hexagonal MgSeSnTe [P63mc] was studied in rev-vdW-DF2, where its formation energy from the elements equals -0.6 eV atom⁻¹.